Calculated properties

At the HSE06 on r²SCAN geometries level, an In atom (neighbours O at 2.08, 2.09, 2.13, 2.20 and 2.27 Å; nearest metal Zn at 3.11 Å; 2.35 Å from the defect) at an O vacancy (charge +2; the missing O was bonded to 3 In and 1 Zn; nearest metals In at 2.2 Å, In at 2.4 Å, Zn at 2.5 Å, In at 2.5 Å and Zn at 3.1 Å) in InGaZnO4 in the amorphous state (remark: such values missed their lab check, which had only other elements; a learned potential made the glass) shows a ¹¹⁵In nuclear quadrupole coupling constant (C_Q) of 205 MHz and an asymmetry parameter η of the electric field gradient tensor of 0.13.